Simulation summary

* Ag3AsSe4 [P-43m]: DFT-HSE06 calculated band-gap energy 0.00 eV
* NbMoS4 [Amm2]: optB88-vdW calculated band-gap energy 0.00 eV
* BiSbSSe$_{2}$ [C2/m, monoclinic]: r²SCAN+D3(BJ) (remark: doubtful: the gap is so narrow that the bands may be inverted) directionally averaged hole effective mass (harmonic mean) 0.183 mₑ
* Cd2HgZnTe4 [P-4m2]: Stillinger-Weber (force field) (remark: without LO-TO splitting) highest-frequency Γ mode without LO–TO splitting 258 1/cm
* PdAgO$_{2}$ [Pmmm, orthorhombic], (001) plane strained biaxially by +1%: DFT-r2SCAN softest optical mode frequency at q = 0 (negative if unstable) 114.1 1/cm
* YIn$_{2}$AlN$_{4}$ [I-4, tetragonal]: CAM-B3LYP calculated smallest valence-to-conduction band gap at the same k-point 5.505 eV
* HfAg$_{2}$ [P4/nmm, tetragonal]: HISS Hill-averaged shear modulus G$_{H}$ 44.48 GPa, VRH Young's modulus 116.2 GPa, stiffness matrix element C11 165.2 GPa, stiffness matrix element C12 53.13 GPa, stiffness matrix element C13 86.28 GPa, stiffness matrix element C33 117.0 GPa
* Cs3AuC4N4 [R3c]: DFT-PBEsol volume per atom 24.8 Å^3/atom
* YTeCl [P4/nmm, tetragonal]: DFT-HSE06 calculated band-gap energy 1.25 eV
* ScIn$_{2}$AlN$_{4}$ [R-3m, rhombohedral], under 8 GPa: DFT-PBEsol (remark: without LO-TO splitting) highest-frequency Γ mode without LO–TO splitting 664 1/cm
* CaLaAu$_{2}$As$_{2}$ [P-3m1, trigonal]: DFT-PBEsol volume per atom 22.5 Å^3/atom
* Rb2Sc2F4Br3Cl [I4mm], -4.5% biaxial strain in the (001) plane, other dimensions held: DFT-r2SCAN calculated smallest valence-to-conduction band gap at the same k-point 4.128 eV
* ScZrRhCu [F-43m, cubic]: vdW-DF3-opt2 enthalpy of formation -0.57 eV/atom
* YNi$_{3}$Ag$_{2}$ [P6/mmm, hexagonal]: SevenNet-l3i5 (machine-learned potential) Hill-averaged shear modulus G$_{H}$ 47.74 GPa, VRH Young's modulus 127.1 GPa, stiffness matrix element C11 208.4 GPa, stiffness matrix element C12 101.5 GPa, stiffness matrix element C13 77.43 GPa, stiffness matrix element C33 199.2 GPa
* MgCaRh$_{2}$Ge$_{2}$ [P4mm, tetragonal]: MS1 near-Fermi-level density of states (DOS, window half-width ≈ 0.2 eV) 0.415 states/eV per atom
* RuCuAl$_{6}$ [Fm-3m, cubic]: PET-OMAD-S (machine-learned potential) volume per atom 14.2 Å^3/atom
* NaY$_{2}$AgSe$_{4}$ [P2/m, monoclinic]: DFT-r2SCAN (remark: doubtful) average electron effective mass 0.59 mₑ
* HfTiOS [R3m, rhombohedral]: HISS calculated band-gap energy 0.00 eV
* B$_{5}$P$_{4}$Sb [Imm2, orthorhombic]: DFT-PBEsol enthalpy of formation -0.22 eV/atom
* ScNb$_{5}$ [Cmmm, orthorhombic]: DFT-PBEsol near-Fermi-level density of states (DOS, window half-width ≈ 0.2 eV) 1.529 states/eV per atom, Hill-averaged shear modulus G$_{H}$ 25.41 GPa, VRH Young's modulus 72.04 GPa, Drude ħω_p (rms average over x, y and z) 5.268 eV, (ρλ)_avg over directions 6.905 10⁻¹⁶ Ω m², Poisson's ratio (Hill) 0.418
* SnSi$_{2}$ [I4$_{1}$/amd, tetragonal]: SOGGA11 enthalpy of formation 0.14 eV/atom
* AlBAs$_{2}$ [R3m, rhombohedral]: DFT-HSE06 volume per atom 18.1 Å^3/atom
* L12 Pt$_{3}$Ag [Pm-3m, cubic]: rev-vdW-DF2 calculated band-gap energy 0.00 eV
* Ca$_{2}$VAsO$_{7}$ [Cm, monoclinic]: r²SCAN+D3(BJ) (remark: without LO-TO splitting) highest-frequency Γ mode without LO–TO splitting 943 1/cm
* CsKLi$_{2}$ZrSe$_{4}$ [P2, monoclinic]: DFT-r2SCAN softest optical mode frequency at q = 0 (negative if unstable) 21.42 1/cm, mean electronic dielectric constant ε$_{∞}$ 3.779, mean long-wavelength refractive index 1.944
* Zr$_{4}$N$_{4}$At$_{3}$Br [Fmm2, orthorhombic]: rVV10 (remark: doubtful) directionally averaged hole effective mass (harmonic mean) 0.480 mₑ
* BeMg$_{3}$Te$_{4}$ [Cm, monoclinic], uniaxial strain ε = -0.5% along [010]: PET-OMAD-S (machine-learned potential) volume per atom 30.1 Å^3/atom
* Ca2ZrMnO6 [Fm-3m]: vdW-DF (remark: not the ground state) total magnetic moment per atom 0.30 Bohr magnetons per atom
* RuPt$_{2}$AuAl$_{2}$ [P-4m2, tetragonal], in the RuPt$_{2}$CuAl$_{2}$ lattice: r²SCAN+SOC near-Fermi-level density of states (DOS, window half-width ≈ 0.2 eV) 0.594 states/eV per atom
* Cd$_{4}$MgZnSe$_{5}$Te [Cm, monoclinic], (001) plane strained biaxially by -3%: PET-OMat-S (machine-learned potential) (remark: without LO-TO splitting) highest-frequency Γ mode without LO–TO splitting 299 1/cm
* Cs$_{2}$CaTeS [Ima2, orthorhombic]: DFT-HSE06 highest Γ-point phonon frequency of the simulation cell 285.4 1/cm
* ordered Sc$_{0.875}$Ga$_{0.125}$N [Cmmm, orthorhombic], in the Sc$_{7}$InN$_{8}$ lattice: r²SCAN+rVV10 calculated band-gap energy 0.70 eV